DFT results

At the an estimate of Eu²⁺'s light (r2SCAN+U ΔSCF and a learned potential's force constants, scaled to measurement) level, beta-SrBr2 [Fm-3m, #225] shows an estimated photon energy of the 5d–4f luminescence of divalent europium of 3.00 eV.
At the r2SCAN+U ΔSCF estimate, scaled to measurement (by force constants at a structure that a learned potential relaxed and DFT didn't) level, NaLi3Se2 [P-4m2, #115] shows an estimated photon energy of the 5d–4f luminescence of divalent europium of 2.18 eV.
At the an estimate of Eu²⁺'s light (r2SCAN+U ΔSCF and a learned potential's force constants, scaled to measurement) level, Sr3AlO4F [I4/mcm, #140] shows an estimated photon energy of the 5d–4f luminescence of divalent europium of 2.44 eV.